First-principles data

Task: estimate the r²SCAN+rVV10 result for ullmannite-type BiIrSe.
Answer: density 12.64 g/cm³, energy above competing phases -79 meV/atom and cohesive energy 4.61 eV/atom
As measured, it has a density of 12.82 g/cm³ (pyrite type, 298 K, ordered, X-ray density).

Task: estimate the r²SCAN+U result for monoclinic MnSnO4 in P2/c, monoclinic.
Answer: theoretical least direct gap 1.79 eV